Crystal  System  Theory  Remark  C_Q(¹⁷O) [MHz]
InGaZnO4 in the amorphous state  O atom (bonded to 1 In, 1 Ga and 1 Zn; 3.39 Å from the defect) at interstitial H (charge -1; as a hydroxyl; nearest metals Ga at 2.2 Å, Ga at 2.5 Å, Ga at 2.7 Å, Zn at 2.8 Å and In at 3.0 Å)  HSE06 on r2SCAN geometries  such values missed their lab check; a learned potential made the glass; metals trap two of the electrons, and in HSE06 such forms are almost never as stable as charge +1; includes a lasting rearrangement of the glass; the sign means little, as η is near 1  2.82